{"compound": "α-cristobalite SiO2(101) with 4.9 single silanols per nm²", "system": "reaction Sn-O-H* + Sn(NMe2)4 → Sn-O-Sn(NMe2)3* + HNMe2 (next cycle's ligand exchange; following O-H* + SnCl4 → O-SnCl3* + HCl and then O-SnCl3* + H2O → O-SnCl2(OH)* + HCl and then O-SnCl2(OH)* + H2O → O-SnCl(OH)2* + HCl and then O-SnCl(OH)2* + H2O → O-Sn(OH)3* + HCl; the grafted Sn is bonded to one O and one OH of the surface), 1.63 nm² cell", "method": "r2SCAN+rVV10", "remark": "the starting surface has a lower form", "final-state Sn–O bond length (new bond) [Å]": 2.01}